Simulation summary

ZrTiCN in P4/mmm, No. 123 was studied in DFT (r2SCAN), where its average volume per atom equals 11.4 Å³/atom. ZnSnSb2 in P-4m2 was studied in DFT (PBE) (remark: without LO-TO splitting), where its highest-frequency Γ mode without LO–TO splitting equals 187 cm^-1. Within DFT (r2SCAN), NbYZn2O6 in Cc, No. 9 (remark: doubtful) is found to have a hole effective mass (harmonic mean over directions) of 2.760 m0. Within DFT (PBE), NiPtSi2 in Pmc2_1, No. 26 is found to have a density of states N(E) averaged over approximately E_F ± 0.2 eV of 0.237 states/eV per atom. Within HSE06@PBE, a sheet of ordered In0.5Ga0.5S0.5Se0.5 (-0.5% equibiaxial in-plane strain) is found to have a calculated E_gap of 2.17 eV. AlNi2W in Fm-3m, No. 225 (fixed TiNi2Al cell) was studied in revPBE, where its density of states N(E) averaged over approximately E_F ± 0.2 eV equals 0.660 states/eV per atom, its mean magnitude of the group velocity on the Fermi surface equals 3.850 10⁵ m/s and its maximum local spin moment equals 0.000 μ_B. B20 CoSi in P213 (-3% uniaxial strain along [001]) was studied in DFT (PBEsol), where its theoretical density equals 6.877 g/cm³, its average nearest-neighbour interatomic distance equals 2.272 Å, its shortest bond length from Si to its first coordination sphere equals 2.272 Å, its largest Si–ligand distance in the first coordination shell equals 2.743 Å and its mean ε_trans equals 0.896 %. In experiments on unstrained CoSi (P213), the density is 6.56 g/cm³ (300 K). skutterudite NiSb3 was studied in optB86b-vdW, where its density of states N(E) averaged over approximately E_F ± 0.4 eV equals 0.512 states/eV per atom.